ordered Rb0.5Li0.5Br (space group P4/nmm), point defect Se(Br) (6-fold site), 1 out of 16; r2SCAN meta-GGA (remark: doubtful: the cell's symmetry or starting geometry may have kept it from a lower structure); d_avg (doped site to nearest atom): 2.517 Å